DFT results

Si, point defect Ta_Si, charge 0, spin 1/2, about D2d symmetry, nucleus: Si with 4 Si at 2.35 to 2.36 Å, 3.88 Å from the atom with the most spin, mean of 4 alike
functional: DD-PBE0 on HSE06 geometries
remark: the isotropic part lacks core polarization
isotropic ²⁹Si hyperfine coupling a: -0.87 MHz
axial ²⁹Si hyperfine coupling b (A∥ = a + 2b): 0.15 MHz